Computed values

Ag3Al2O12V3 (Ia-3d), face: (0 0 1) by r²SCAN → γ_(001) for the most stable termination 0.56 J/m2
CO3Sc4 (I4/mmm), face: (0 0 1) by r²SCAN → γ_(001) for the most stable termination 1.26 J/m2